Formula  Symmetry  Method  Calculated minimum direct band gap [eV]  Calculated band gap with SOC [eV]  Calculated minimum direct band gap with spin-orbit coupling [eV]
cubic ordered AlSb0.25As0.75  P-43m  hybrid DFT (HSE06)  1.36  1.21  1.21